the gas-phase dissociative electron attachment e⁻ + Ir(C2H4)2 → Ir(C2H4)⁻ + C2H4 / r2SCAN-D4//ωB97X-D3(BJ) (remark: not checked against measurements; a ground state's spin is unsure) / reaction threshold energy from thermochemistry at 0 K: 1.70 eV